Formula & Space group & System & Method & Result \\
\hline
tetragonal Y5SeS4 & I4/m & - & r²SCAN with the coupling to phonons & Sommerfeld constant from r2SCAN with any spin-orbit coupling correction included 18.28 mJ/(mol K²) \\
trigonal ZrNb2C3 & P-3m1 & spin-orbit: if heavy & r²SCAN with the coupling to phonons & Sommerfeld constant from r2SCAN with any spin-orbit coupling correction included 6.63 mJ/(mol K²) \\
Pd5TlAs & P4/mmm & - & Eliashberg theory (on r²SCAN's linear response, with PBEsol's spin-orbit correction) & Sommerfeld constant from r2SCAN with any spin-orbit coupling correction included 2.80 mJ/(mol K²); superconducting transition temperature from anisotropic Eliashberg theory in r2SCAN, including any correction for spin-orbit coupling 0.0 K; λ 0.12; T_c from the isotropic Eliashberg equations using r2SCAN with any SOC correction applied 0.0 K; λ_ep⟨(ħω)²⟩ in r²SCAN, including any correction for spin–orbit coupling 27 meV²; logarithmic average phonon frequency ω_log 12.1 meV \\
orthorhombic Sc4Sb3Te & Cmmm & - & Eliashberg theory (on r²SCAN's linear response, with PBEsol's spin-orbit correction) & Sommerfeld constant from r2SCAN with any spin-orbit coupling correction included 6.58 mJ/(mol K²); superconducting transition temperature from anisotropic Eliashberg theory in r2SCAN, including any correction for spin-orbit coupling 0.0 K; electron-phonon mass enhancement parameter λ at the r2SCAN level, after any spin-orbit coupling correction 0.17; T_c from the isotropic Eliashberg equations using r2SCAN with any SOC correction applied 0.0 K; λ⟨ω²⟩ 72.5 meV²; logarithmic moment ω_log of the Eliashberg spectral function at the r2SCAN level, after any spin-orbit correction 18.4 meV \\
tetragonal Nb4CoSi & P4/mcc & - & r²SCAN with the coupling to phonons & Sommerfeld constant from r2SCAN with any spin-orbit coupling correction included 23.06 mJ/(mol K²) \\
trigonal La6Rh2Ag & P-31m & - & r²SCAN with the coupling to phonons & Sommerfeld constant from r2SCAN with any spin-orbit coupling correction included 42.98 mJ/(mol K²) \\
Sc3AsS2 & Immm & - & r²SCAN with the coupling to phonons & Sommerfeld constant from r2SCAN with any spin-orbit coupling correction included 9.04 mJ/(mol K²) \\
rhombohedral AlB & R3m & - & r²SCAN with the coupling to phonons & Sommerfeld constant from r2SCAN with any spin-orbit coupling correction included 1.15 mJ/(mol K²) \\